antifluorite Be2C, structure relaxed at the r²SCAN level by diffusion Monte Carlo -> cohesive energy 5.06 eV per atom [measured: cohesive energy 5.12 eV per atom (cubic, atomization energy from thermochemical data at 298 K)]